First-principles data

Crystal, Symmetry, System, Functional, Remark, Result
4H-SiC, P63mc, "interstitial C next to interstitial C, 4H polytype, charge 0, Cs symmetry, local vibrational mode: the 4th highest of 7, mostly of atoms other than the defect's C and C", DFT (r2SCAN), may lie within the host's longitudinal optical band, mode frequency (harmonic) 988 cm^-1; harmonic frequency with one ¹²C atom 1.44 Å from the defect's C replaced by ¹³C 966 cm^-1
amorphous SiO₂ with 4.1 OH groups per square nanometer, -, "reaction O-H* + O-GaMe2* → (O)2GaMe* + CH4 (later ligand exchange; following O-H* + GaMe3 → O-GaMe2* + CH4; the grafted Ga is bonded to one O and one OH of the surface), 1.45 nm² cell", RPBE//r2SCAN+rVV10, not checked against measurements; one patch of a glass that a learned potential made, "ΔE_rxn (separated products) -0.21 eV; ΔEr at the best site identified, products at infinite separation -0.46 eV; pre-desorption reaction energy (to adsorbed products) -0.33 eV; energy of desorption of the gaseous product 0.12 eV"
"CH₃ adsorbed at the fluorinated (0001) face of α-Al₂O₃, 15.3 bridging F per square nanometre", -, "coverage 0.73 per nm², intact", r2SCAN+rVV10, not checked against measurements, E_ads (negative for stable adsorption) -0.11 eV
vacancy of oxygen at the 180-degree domain wall on (100) in polar orthorhombic (Pca21) HfO₂, -, "with the tetragonal pattern reversed and the polar layers in register, charge +2, defect at (0.25, 0.25, 0.25) of the non-polar parent's cell, 4-fold O site, one defect per 51 Å² of wall, wall moving with oxygen crossing the cation plane", PBEsol on r2SCAN+rVV10 geometries, not checked against measurements, Eb of the pristine domain wall (same wall area) 0.103 eV